First-principles data

Q: What does optB88-vdW//rev-vdW-DF2 give for Ta(CH3O)4* decomposition to Ta(CH3O)3* and CH3O* over the N-terminated (10-11) facet of epsilon-TaN (remark: the same calculation in rev-vdW-DF2 missed its lab check)?
A: The activation energy (E_a) relative to the adsorbed reactant state is 0.67 eV.

Task: estimate the r²SCAN result for W on Al's site in V2AlC (P63/mmc) (remark: not checked against measurements).
Answer: defect formation energy of dissolved W, chemical potentials fixed by bulk W and bulk Al 1.35 eV

Task: estimate the LAK on r2SCAN geometries result for an O atom (bonded to 2 Ga; to 3 Ga without the defect; 1.55 Å from the defect) at interstitial H (charge -1; as a hydroxyl; nearest metals Ga at 2.2 Å, Ga at 2.7 Å, Ga at 2.7 Å, Ga at 2.8 Å and In at 3.0 Å) in a-InGaZnO (In:Ga:Zn = 1:4:1) (remark: such values missed their lab check; a learned potential made the glass; metals trap two of the electrons, and in HSE06 such forms are almost never as stable as charge +1; includes a lasting rearrangement of the glass).
Answer: ¹⁷O quadrupolar coupling constant C_Q -4.04 MHz

Task: estimate the PBE0-D3(BJ)/SMD//B3LYP-D4 with 12 explicit outer waters result for the ionization of the monoanion [Sb(HO2)(OH)5]⁻ to the dianion [Sb(O2)(OH)5]²⁻ and H⁺ in aqueous media (ligand, in any protonation state: peroxide) (remark: the same calculation in ωB97M-V/SMD missed its lab check; the method's mean absolute error on like measurements is 2.2 log units).
Answer: negative base-10 logarithm of the acid dissociation constant at 25 °C 12.5

Q: What does G0W0@ωB97X-D3(BJ)//ωB97X-D3(BJ) give for gaseous Sn(GeH3)Cl3 (name: trichloro(germyl)tin)?
A: The binding energy of occupied level 1, counted from the highest, with levels of like energy grouped is 10.8 eV.

Q: What does r2SCAN on HSE06 geometries give for a gold-on-zirconium substitution in m-zirconium dioxide (charge +2, spin 1/2, about C1 symmetry, nucleus: O with 4 Zr at 2.16 to 2.28 Å, 2.54 Å from the atom with the most spin) (remark: in a test radical the isotropic part was over 25% off the all-electron value)?
A: The isotropic ¹⁷O hyperfine constant A_iso is -7.90 MHz and the anisotropic ¹⁷O hyperfine coupling constant b (A∥ = a + 2b) is -6.19 MHz.

Q: What does r2SCAN+rVV10 with HSE06 band edges give for a vanadium-on-aluminum substitution in indium aluminum arsenide In3AlAs4 (P-43m, cubic) (an ordered alloy, in the growth that favours it most, with chemical potentials relative to the elements of -1.36 eV for V and -1.22 eV for Al) (remark: not checked against measurements)?
A: The ΔE_f(q = +1) with the Fermi energy at the VBM is 1.13 eV, the ΔE_f(q = 0) with the Fermi energy at the VBM is 1.15 eV, the ΔE_f(q = -1) with the Fermi energy at the VBM is 2.49 eV and the defect formation energy at mid-gap is 1.15 eV.

Task: estimate the r2SCAN+rVV10//rev-vdW-DF2 result for the reaction Ru(PhEt)* + O* → Ru* + cyclo[C(CH2CH3)CH(O)CHCHCHCH]* on Ru(10-11) (PhEt: ethylbenzene) (remark: this method puts whole depositions too far uphill).
Answer: ΔE of reaction with adsorbates at infinite separation 0.85 eV